Nb1 Pd1 S6 Ta1 in Cm, #8, nanosheet, 1 layer by PBE+D3(BJ) => cleavage energy 0.52 J/m²
ScVSi4 in F222, (110) surface, 6.2 Å film by PBEsol => specific surface energy 2.04 J/m²
A15 trimolybdenum silicide, point defect Al_{Si}, 1 in 8 by PBE => D(E) averaged from about 0.4 eV below to about 0.4 eV above EF 0.500 states/eV per atom
Co2 Ge2 La1 in I4/mmm, #139 by PBE => volume 17.3 Å^3/atom
Al1 Ga1(100) surface in Aem2, #39, 9.1 Å film by LDA => calculated energy band gap 0.00 eV
Mg1 Se2 Zn1(11-20) surface in R3m, #160, 4.1 Å film by RPBE (remark: doubtful: it includes the strain energy of another functional's geometry) => specific surface energy 0.21 J/m²
Mo1 Se4 W1 in C2/m, #12 by PBE+D3(BJ) => a-axis lattice constant 26.14 Å, b-axis lattice constant 3.279 Å, unit-cell parameter c 5.680 Å
C1 Ge1 Si1 Sn1(11-20) surface in R3m, #160, 3.8 Å film by PBE => calculated energy band gap 0.83 eV
half-Heusler TiPtGe(110) surface in F-43m, #216, 12.5 Å film by PBEsol => specific surface energy 2.16 J/m²
Hf3SSe3Te2 in Cm by r²SCAN+D3(BJ) => a-axis lattice constant 14.47 Å, b-axis lattice constant 3.800 Å, unit-cell parameter c 9.128 Å, density 7.329 g cm⁻³, mean distance to the closest neighbouring atom 2.664 Å, angle β between the conventional lattice vectors a and c 106.9 °
α-MnTe in P63/mmc, (11-20) surface, 4.2 Å film by LDA (remark: not the ground state) => work function Φ 5.00 eV; vs observed: MnTe (P63/mmc): work function = 5.14 eV (film, UPS)
C1 N2 Nb3 in P-6m2, #187, point defect C_{N}^0, 24-atom cell by PBEsol => mean radial displacement of the defect's first coordination shell (positive outward) -0.003 Å, largest displacement of a host atom 0.012 Å